Within r2SCAN+rVV10, an O substitutional on Se (OSe) in GeAsSe [Pnna, orthorhombic] is found to have a net atomic charge of O from Bader analysis, defect charge state 0 of -1.21 e and a net atomic charge of O from Bader analysis, defect charge state -2 of -1.23 e.

absorbed moisture (a single H2O, molecular or as two -OH groups) in amorphous indium-gallium-zinc oxide with a metal atom ratio of 2:1:2 (at a site beside a void where it rests at charge 0 as two hydroxyls, with O bonded to Zn at 1.90 Å, In at 2.18 Å, and O bonded to Zn at 2.06 Å, Zn at 2.16 Å, Zn at 2.22 Å, Fermi level at the conduction band minimum, against water vapour) was studied in hybrid DFT (HSE06) (remark: a learned potential made the glass; not checked against measurements, and a related check on crystals missed; without dispersion; one site in one model; includes a lasting rearrangement of the glass), where its formation energy at charge 0 equals -0.49 eV.

Within PBE0-D3(BJ)//ωB97X-D3(BJ), Cl⁻ production by DEA to gas-phase VCl$_3$(SH) with VCl$_2$(SH) as the neutral fragment (remark: not checked against measurements) is found to have a 0 K thermochemical limit for the reaction of -0.36 eV.

Lu-doped wurtzite Al$_{0.83}$Sc$_{0.17}$N with Lu on 4.17% of cation sites (zero stress, single Al$_{38}$Sc$_8$Lu$_2$N$_{48}$ SQS, lowest-energy unconstrained switching path found, 48 f.u. reversed) was studied in HSE06 on r2SCAN+rVV10 geometries (remark: not checked against measurements), where its ΔE$_{sw}$ (switching barrier) equals 70.8 meV per formula unit.

Within rev-vdW-DF2, single Ir atom on freestanding pristine monolayer 1H-TaS$_2$ (remark: the same calculation in r2SCAN+rVV10 missed its lab check) is found to have a binding energy at the global-minimum site with respect to the free atom, positive if bound of 6.46 eV, a transition-state energy relative to the isolated atom, for passage through the sheet of -3.49 eV, an energy relative to bulk Ir at its deepest site of 1.25 eV and an E$_{TS}$ for penetration vs. bulk Ir of 4.22 eV.

Within ωB97M-V/SMD//B3LYP-D4, the aqueous reaction in which H$_2$O$_2$ combined with HF oxidizes the silicon–silicon bond of Si(SiH$_3$)$_2$(OH)-SiH$_3$ (a molecular model of silicon) (1 mol dm⁻³ preassociated etchant, 3 further water molecules treated explicitly, oxidation in one elementary step) (remark: this method missed its lab check; the change with temperature is unreliable) is found to have a largest free energy barrier at 80 °C measured from the reactants or any preceding minimum of 114.4 kJ mol⁻¹ and a log10 of the pseudo-first-order Eyring rate constant per bond in s⁻¹ at 80 °C and 1 mol/L preassociated etchant of -4.1.

Within optB88-vdW//rev-vdW-DF2, the reaction TiI4* + Al* → TiI3* + AlI* on Al-terminated γ-TiAl(110) (remark: the same calculation in rev-vdW-DF2 missed its lab check; an adsorbed state has a lower form, perhaps behind a barrier; DFT didn't follow the whole path) is found to have an energy barrier measured from the isolated adsorbed reactants of 0.11 eV.

Within DFT (r2SCAN), GaN [P6$_3$mc, hexagonal] (B4 structure, fully relaxed (pure) shear in the (11$\bar{2}$2)[$\bar{1}$$\bar{1}$23] system) is found to have a Ga-N bond length (most elongated bond of this type) under a shear strain of 0% of 1.955 angstrom, a Ga-N bond length (most elongated bond of this type) under a shear strain of 1.4% of 1.959 angstrom, a Ga-N bond length (most elongated bond of this type) under a shear strain of 3.5% of 1.965 angstrom, a Ga-N bond length (most elongated bond of this type) under a shear strain of 7% of 1.975 angstrom, a Ga-N bond length (most elongated bond of this type) under a shear strain of 10.5% of 1.986 angstrom and a Ga-N bond length (most elongated bond of this type) under a shear strain of 14% of 1.998 angstrom.